When Cu3Al [P3m1] is calculated with r2SCAN+SOC, the electronic DOS in a window of about ±0.4 eV centered on the Fermi energy is 0.294 states/eV per atom.

We ran WC on an Al atom occupying a Ga lattice site (site 3 of 7) in Mg3Ga13 [Amm2] (site fraction 1/26) and found that its electronic DOS in a window of about ±0.4 eV centered on the Fermi energy is 0.363 states/eV per atom.

We ran optB86b-vdW on a Pt atom occupying a Fe lattice site in Heusler Co2FeSi (25% Pt doping) and found that its electronic DOS in a window of about ±0.4 eV centered on the Fermi energy is 0.899 states/eV per atom, its spin polarization around the Fermi energy is -55.02 %, its net μ_spin per cell is 17.51 Bohr magnetons and its maximum local spin moment is 2.726 Bohr magnetons.

When NbMoF6 [P4/mmm] is calculated with PBEsol (remark: doubtful), the electronic DOS in a window of about ±0.4 eV centered on the Fermi energy is 0.318 states/eV per atom and the spin polarization around the Fermi energy is -89.59 %.

When D019 Ti3In [P6_3/mmc] is calculated with TM, the electronic DOS in a window of about ±0.4 eV centered on the Fermi energy is 1.229 states/eV per atom.

We ran AM05 on CuAl11 [C2/m] and found that its electronic DOS in a window of about ±0.4 eV centered on the Fermi energy is 0.385 states/eV per atom.

We ran r2SCAN+rVV10 on an Ir atom occupying a Co lattice site in NbCo4Cu [F-43m] (site fraction 1/16) and found that its electronic DOS in a window of about ±0.4 eV centered on the Fermi energy is 0.882 states/eV per atom, its spin polarization around the Fermi energy is -46.21 %, its net μ_spin per cell is 20.52 Bohr magnetons and its maximum local spin moment is 1.675 Bohr magnetons.

When neutral antisite Fe on the Pt sublattice (next to 4 Fe, 4 Ni and 4 Pt) in FePt4Ni3 [P4mm] (supercell size: 32 atoms) is calculated with vdW-DF2, the electronic DOS in a window of about ±0.4 eV centered on the Fermi energy is 1.151 states/eV per atom, the spin polarization around the Fermi energy is -40.79 %, the net μ_spin per cell is 27.25 Bohr magnetons and the maximum local spin moment is 2.982 Bohr magnetons.

When a Bi atom occupying a Ge lattice site (site 2 of 6) in PbSi5Ge6 [P3m1] (site fraction 1/18) is calculated with r²SCAN, the electronic DOS in a window of about ±0.4 eV centered on the Fermi energy is 0.243 states/eV per atom.

We ran r2SCAN+D3(BJ) on HfZr3MoC5 [R3m] and found that its electronic DOS in a window of about ±0.4 eV centered on the Fermi energy is 0.218 states/eV per atom.

We ran optPBE-vdW on neutral antisite Al on the Pt sublattice in Mn2CoPtNi2Al2 [P-4m2] (supercell size: 32 atoms) and found that its electronic DOS in a window of about ±0.4 eV centered on the Fermi energy is 0.539 states/eV per atom, its spin polarization around the Fermi energy is 1.85 %, its net μ_spin per cell is 32.07 Bohr magnetons and its maximum local spin moment is 3.160 Bohr magnetons.

When Ca3Mg8La [R3m] is calculated with v2-sregTM, the electronic DOS in a window of about ±0.4 eV centered on the Fermi energy is 0.742 states/eV per atom.

We ran PBEsol on a neutral Ca vacancy defect (site 2 of 2) in Ca2IrSi [R3m] (supercell size: 28 atoms) and found that its electronic DOS in a window of about ±0.4 eV centered on the Fermi energy is 0.736 states/eV per atom.

We ran PBEsol on a neutral Al vacancy defect (site 5 of 5) in CoPtNi3Al5 [P4mm] (supercell size: 40 atoms) and found that its electronic DOS in a window of about ±0.4 eV centered on the Fermi energy is 0.494 states/eV per atom.

When Mo6IrCu [Pm-3] is calculated with r²SCAN, the electronic DOS in a window of about ±0.4 eV centered on the Fermi energy is 0.973 states/eV per atom.

When a Na atom occupying a Sc lattice site in CrB-type scandium monosilicide [Cmcm] (site fraction 1/14) is calculated with SG4, the electronic DOS in a window of about ±0.4 eV centered on the Fermi energy is 0.525 states/eV per atom.

When a Na atom occupying a Ta lattice site in D022 tantalum trialuminide (site fraction 1/9) is calculated with HSE06, the electronic DOS in a window of about ±0.4 eV centered on the Fermi energy is 0.152 states/eV per atom.

We ran r2SCAN+SOC on a Pd atom occupying an Au lattice site in AuAg2 [Immm] (site fraction 1/9) (remark: doubtful) and found that its electronic DOS in a window of about ±0.4 eV centered on the Fermi energy is 0.243 states/eV per atom.

When a neutral In vacancy defect (site 3 of 3) in In5AlAs6 [P-1] (supercell size: 36 atoms) is calculated with PBEsol, the electronic DOS in a window of about ±0.4 eV centered on the Fermi energy is 0.471 states/eV per atom.

We ran PBEsol on a Cu atom occupying a Ga lattice site in Ba5Ga2Al3Sn [P-6m2] (site fraction 1/6) and found that its electronic DOS in a window of about ±0.4 eV centered on the Fermi energy is 0.490 states/eV per atom.

We ran MVS on In substituting for Ga in YRhGa [Pnma] (1 in 8) and found that its electronic DOS in a window of about ±0.4 eV centered on the Fermi energy is 0.550 states/eV per atom.

We ran r²SCAN on a Zr atom occupying a Sr lattice site in SrPdAgSi2 [I-4m2] (site fraction 1/5) and found that its electronic DOS in a window of about ±0.4 eV centered on the Fermi energy is 0.368 states/eV per atom.

When Ag4CuIn [Cm] is calculated with WC, the electronic DOS in a window of about ±0.4 eV centered on the Fermi energy is 0.285 states/eV per atom.

We ran BLYP on Sc2NbSi2 [P4/mbm] and found that its electronic DOS in a window of about ±0.4 eV centered on the Fermi energy is 0.857 states/eV per atom.